Relaxed structures from a DFT study of Si on Hf's site next to interstitial H in HfSiO4 (I41/amd)

They can include metastable forms, forms that only their symmetry keeps from distorting, and reference structures, such as a clean host or a free molecule. Many lattices were held, and may come from another functional. Learned potentials proposed many of the starting structures, and made any amorphous part.

A supercell with the defect (1 H, 29 Hf, 120 O and 31 Si atoms, charge +2, net moment 1 μB), relaxed in HSE06:
181
Lattice="9.8718 3.2906 8.9562 3.2906 -9.8718 -8.9562 -3.2906 9.8718 -8.9562" pbc="T T T"
O 0 0.408 -16.748
Si 0.011 1.627 -15.666
O 1.186 -1.529 -15.15
H 1.831 -0.865 -14.818
O 1.232 1.554 -14.589
Hf 3.302 1.639 -14.112
O 3.17 -0.413 -13.686
O 0.006 3.712 -13.102
Hf -0.013 1.653 -12.668
Si 3.233 -1.556 -12.591
O 2.111 -4.888 -12.264
O 4.494 1.658 -12.257
O 2.064 1.684 -12.247
O 4.475 -1.601 -11.568
O 2.03 -1.63 -11.528
Si 3.33 -4.93 -11.168
Si 3.281 1.662 -11.169
Hf -0.001 4.94 -11.21
O 6.588 0.425 -10.801
O -0.007 0.458 -10.753
O -0.014 2.895 -10.763
O 6.586 2.854 -10.786
O 3.297 -6.154 -10.105
O 3.331 -3.717 -10.098
O 3.272 0.446 -10.093
O 3.292 2.875 -10.092
Hf 3.298 -8.23 -9.695
Hf 3.287 -1.637 -9.655
Si 6.587 1.636 -9.712
Si -0.004 1.682 -9.687
Hf 3.302 4.947 -9.709
O 5.379 -1.655 -9.29
O 1.202 -1.641 -9.251
O 5.378 4.949 -9.297
O -1.2 5.081 -9.261
O 1.224 5.073 -9.285
O 5.386 -4.982 -8.61
O 5.38 1.634 -8.623
O 7.812 1.635 -8.635
O 1.203 1.701 -8.598
O -1.053 8.21 -8.57
Hf 3.307 -4.947 -8.196
Si 6.595 -1.666 -8.21
Hf 3.293 1.668 -8.204
Si 6.589 4.937 -8.209
Si 0.024 5.159 -8.194
O 3.317 -7.035 -7.794
O 3.302 -2.861 -7.791
O 3.291 -0.421 -7.793
O 3.29 3.753 -7.803
O 3.295 6.184 -7.808
Si 0.443 8.223 -7.37
O 0.118 6.504 -7.154
O 6.592 -2.891 -7.135
O 6.589 -0.452 -7.125
O 6.585 3.721 -7.129
O 0.004 3.947 -7.104
O 6.581 6.154 -7.127
Hf 6.586 -4.979 -6.73
Si 3.293 -1.642 -6.722
Hf 6.562 1.636 -6.723
Hf -0.005 1.667 -6.733
Si 3.294 4.966 -6.724
O 1.873 8.219 -6.398
O 4.509 -4.969 -6.313
O 2.074 -4.949 -6.306
O 8.65 1.617 -6.323
O 2.063 1.686 -6.312
O 4.494 1.664 -6.318
O 4.38 8.23 -6.334
O 2.072 -1.644 -5.651
O 4.508 -1.644 -5.644
O 8.682 -1.647 -5.641
O 8.668 4.94 -5.63
O 2.069 4.979 -5.647
O 4.5 4.958 -5.635
Si 3.135 8.231 -5.28
Si 3.294 -4.951 -5.232
Hf 6.595 -1.659 -5.243
Si 3.281 1.669 -5.235
Si 9.761 1.652 -5.159
Hf 0.026 4.87 -5.181
Hf 6.585 4.934 -5.228
O 6.578 -6.162 -4.827
O 6.58 -3.741 -4.833
O 0.003 0.442 -4.824
O 6.576 0.43 -4.817
O -0.012 2.857 -4.818
O 6.582 2.857 -4.819
O 6.558 7.019 -4.822
O -0.17 6.914 -4.541
O 3.293 -3.731 -4.166
O 3.284 0.448 -4.169
O 3.284 2.88 -4.152
O 3.159 7.024 -4.187
O 3.173 9.438 -4.193
O 9.885 -3.72 -4.145
O 9.829 0.43 -4.116
O 9.803 2.865 -4.094
Hf 3.291 -1.64 -3.798
Si 6.581 -4.942 -3.74
Hf 9.867 -1.646 -3.734
Si 0 1.634 -3.727
Si 6.567 1.644 -3.735
Hf 3.307 4.947 -3.74
Si 6.564 8.225 -3.728
O 7.808 -1.651 -3.356
O 1.209 -1.645 -3.345
O 5.371 -1.648 -3.326
O 1.235 4.891 -3.311
O 5.368 4.947 -3.319
O 7.791 4.952 -3.316
O 5.37 -4.94 -2.653
O 7.799 -4.946 -2.662
O 5.355 1.651 -2.654
O 5.34 8.233 -2.663
O 1.214 1.663 -2.65
O 7.774 1.653 -2.641
O 7.781 8.215 -2.644
Si 6.604 -1.641 -2.272
Hf 3.287 1.657 -2.254
Hf 9.875 -4.945 -2.239
Hf 9.831 1.657 -2.184
Si 6.58 4.946 -2.233
Hf 3.272 8.227 -2.246
O 3.258 -2.859 -1.911
O 3.263 -0.423 -1.901
O 9.912 -2.854 -1.836
O 9.883 -0.428 -1.819
O 3.303 3.706 -1.82
O 3.296 6.141 -1.829
O 6.655 -2.85 -1.186
O 6.643 -0.429 -1.184
O 6.582 3.732 -1.15
O 6.579 6.158 -1.147
O 6.613 10.315 -1.149
Si 3.27 -1.645 -0.882
Si 9.933 -1.645 -0.753
Hf 6.569 1.656 -0.751
Si 3.301 4.92 -0.747
Hf 6.591 8.23 -0.738
O 11.097 -4.944 -0.331
O 2.084 1.519 -0.313
O 4.507 1.541 -0.338
O 8.645 1.65 -0.318
O 4.52 8.232 -0.332
O 4.591 -1.662 0.141
O 8.72 -1.648 0.341
O 11.119 -1.64 0.347
O 4.505 4.901 0.348
O 8.662 4.983 0.361
Hf 6.723 -1.638 0.665
Hf 6.567 11.525 0.718
Si 3.309 1.437 0.753
Si 9.856 1.657 0.771
Hf 6.581 4.942 0.756
O 6.568 0.414 1.152
O 6.57 2.85 1.158
O 6.606 7.039 1.155
O 6.628 9.484 1.19
O 3.406 0.071 1.734
O 9.845 0.438 1.846
O 9.854 2.885 1.837
O 3.289 2.626 1.864
Si 6.569 1.633 2.237
Si 6.613 8.245 2.246
Hf 9.877 -1.645 2.267
O 5.368 4.922 2.648
O 7.797 4.955 2.651
O 5.353 1.613 3.321
O 7.78 1.641 3.323
O 7.827 8.264 3.332
Hf 9.86 1.651 3.733
Si 6.582 4.935 3.733
O 9.856 -0.438 4.139
O 6.579 3.717 4.809
Hf 6.577 1.641 5.218
O 8.654 1.64 5.638
O 8.662 4.925 6.309
Si 9.88 1.642 6.703
O 9.912 2.844 7.804
